Computed values

Crystal, Space group, Case, Functional, Substitution energy E_sub [eV]
RaB2SnO6, No. 148, "Pb_Sn defect, 1 in 7", r²SCAN, 2.92